crystal  symmetry  system  theory  result  lab value
FeScAl2N4  Pc  -  r2SCAN meta-GGA  total magnetic moment per atom 0.00 μ_B/atom  -
Ag₂BGaO₄  P2₁/c  -  r2SCAN meta-GGA  total magnetic moment per atom 0.00 μ_B/atom  -
zincblende beryllium telluride  -  -  the RPA on formation and cohesion (on r²SCAN's orbitals)  compound formation energy from RPA total energies -0.57 eV atom⁻¹; RPA atomization energy per atom 3.27 eV atom⁻¹  cohesive energy = 661 kJ/mol (heats of formation)
IrO₅W  Pnma  -  r²SCAN+rVV10  mass density 7.51 g/cm³; formation energy with respect to competing phases 250 meV/atom; cohesive energy E_c 5.83 eV atom⁻¹; DOS(E_F) 0.25 per eV per atom  -
(0001)-oriented LiS₄YZn₂ surface  P3̄m1  -  r²SCAN+rVV10  valence band maximum below the vacuum level 4.66 eV  -
Cr₂Ir₃Ni  P6̄2m  -  r2SCAN meta-GGA  ΔH_f -0.15 eV atom⁻¹  -
AlNO₄  Pmn2₁  no spin  r²SCAN+rVV10  calculated band gap 3.87 eV  -
CuPSn  P3̄m1  -  PET-MAD, harmonic, on a structure that the potential relaxed and DFT didn't  lowest Γ-point optical phonon frequency from a machine-learned potential (negative if imaginary) 6 1/cm; maximum phonon frequency at Γ from a machine-learned interatomic potential (no NAC) 338 1/cm; phonon ω_min over cell-doubling q (ML potential, < 0 if imaginary) 3 1/cm; largest imaginary phonon frequency from a machine-learning potential (given as negative, 0 if none) 0 1/cm; highest phonon wavenumber calculated with a machine-learning force field 339 1/cm; average phonon frequency from a machine-learning interatomic potential 151 1/cm  -